Crystal  Symmetry  expt.  Method  Bulk modulus B [GPa]
Sr4Po3S  #221  -  r²SCAN  34
ZrLaSbO6  #149  -  GGA-PBEsol  134
fcc La  -  bulk modulus = 23.1 GPa (fcc)  r²SCAN  23
Nb4Ir5  I4/mmm  -  MACE-MPA-0 (machine-learned potential)  272
PdNb8  #69  -  GGA-PBEsol  191
Zn2ZrSb  #119  -  PET-MAD-S 1.6 (machine-learned potential)  94
Rh4Sc3YTe4  #215  -  MACE-MPA-0+D3(BJ) (machine-learned potential)  134
Zn2RhIr2Y3Mg  #38  -  GGA-PBEsol  112